At the r2SCAN level, In6GaSb2As5 [R3m] (remark: doubtful) shows a lattice thermal conductivity parallel to c (300 K) of 10.99 W m-1 K-1.
At the HSE06+D3(BJ) level, cadmium tin oxide (CdSn3O4) [Amm2] (biaxially strained by +1% in the (001) plane) (remark: without LO-TO splitting) shows a highest optical phonon frequency at Γ of 532 1/cm.
At the r2SCAN level, cadmium lead fluoride (CdPbF6) [R-3] shows a formation energy per atom of -2.25 eV atom⁻¹.
At the PBEsol level, the Hf-Nb-In compound Hf2Nb2In [I4/mmm] shows a K0 of 131 GPa.
At the r2SCAN level, full-Heusler HfNi2Sn [Fm-3m] shows an electron-phonon resistivity at 300 K of 37.6 μΩ cm.
According to MACE-MPA-0 (machine-learned potential), CaAg2Sn3 [P6/mmm] (on the lattice of BaAg2Sn3) (remark: without LO-TO splitting) has a highest optical phonon frequency at Γ of 124 1/cm.
At the HSE06 level, palladium oxide (Pd3O8) [R-3] shows a V/N of 10.8 Å³/atom.
According to PBEsol, lanthanum palladium gallium arsenide (La2Pd2GaAs) [P-6m2] has a lowest zone-center optical phonon frequency (negative if imaginary) of -29.65 1/cm.
At the LDA level, CsRbAs2F8 [C2] shows an enthalpy of mixing ΔH_mix from the C2 end members CsAsF4 and RbAsF4 of 0.007 meV per atom.
At the PET-OMat-S (machine-learned potential) level, the Ni-Ir compound NiIr7 [Fm-3m] shows a Hill-averaged shear modulus GH of 175.3 GPa, an E_VRH of 442.3 GPa, a C11 of 490.5 GPa, a C12 of 218.7 GPa, a C44 of 207.8 GPa and a ν (Hill average) of 0.262.
According to HSE06, cadmium beryllium zinc oxide (CdBeZn2O4) [I-42m] has a lowest zone-center optical phonon frequency (negative if imaginary) of 126.6 1/cm.
At the r2SCAN level, Cu4S3O [I-42m] (pressure: 5 GPa) shows a volume change of -5.066 %.
At the LDA level, gallium aluminum antimonide (GaAl3Sb4) [Cm] shows a calculated minimum direct band gap of 0.326 eV.
According to r²SCAN+D3(BJ), Hf3STe2Se3 [P1] has a V/N of 27.2 Å³/atom.
At the MACE-MPA-0 (machine-learned potential) level, yttrium lead germanide (Y4Pb7Ge) [Cm] shows a Hill-averaged shear modulus GH of 24.95 GPa, an E_VRH of 64.47 GPa, an ω_max(Γ) of the simulation cell of 138.9 1/cm, an enthalpy of mixing ΔH_mix from the Cmcm end members YGe2 and YPb2 of 45.75 meV per atom, a ν (Hill average) of 0.292 and a polycrystalline P-wave velocity of 3.037 km s⁻¹.
According to PBEsol, calcium scandium tantalum oxide (Ca2ScTaO6) [P4/mmm] has a C33 of 368.4 GPa, a C44 of 70.82 GPa, a ν (Hill average) of 0.268, a polycrystalline P-wave velocity of 7.444 km s⁻¹, a vt (polycrystal) of 4.192 km s⁻¹ and a Debye temperature (elastic) of 594.2 K.
According to MS-PBEl, the Ti-V-Ga compound TiV2Ga3 [Cmmm] has a V/N of 14.4 Å³/atom.
At the PBEsol level, RbPtO6I [P312] shows a C33 of 51.01 GPa, a C44 of 13.48 GPa, a ν (Hill average) of 0.304, a polycrystalline P-wave velocity of 4.000 km s⁻¹, a vt (polycrystal) of 2.121 km s⁻¹ and a Debye temperature (elastic) of 277.0 K.
At the HSE06 level, TiGeO4 [I-4m2] (+1% biaxial strain in the (001) plane) shows a calculated minimum direct band gap of 4.243 eV.
According to optPBE-vdW, Nb2SiGeSe2 [P-4m2] has a V/N of 19.6 Å³/atom.
According to HISS, the Sr-Ga-Al compound Sr2Ga3Al [P-6m2] (remark: doubtful) has a near-Fermi-level density of states (DOS, window half-width ≈ 0.2 eV) of 0.384 states/eV per atom.
According to HSE06, the Ta-Nb-Pt compound Ta3Nb5Pt2 [Amm2] (sheared by +3.6% between the [010] and [100] axes) has a near-Fermi-level density of states (DOS, window half-width ≈ 0.2 eV) of 0.828 states/eV per atom, a total energy per atom referenced to zero strain of 3.584 meV per atom and a shear stress σs of 1.956 GPa.
According to MACE-MPA-0 (machine-learned potential), lithium manganese antimonide (LiMnSb) [P4/nmm] (remark: not the ground state) has a V/N of 21.8 Å³/atom.
At the LAK level, rubidium rhodium telluride (RbRhTe2) [P-3m1] (remark: doubtful: it includes the strain energy of another functional's geometry) shows a formation energy per atom of -0.71 eV atom⁻¹.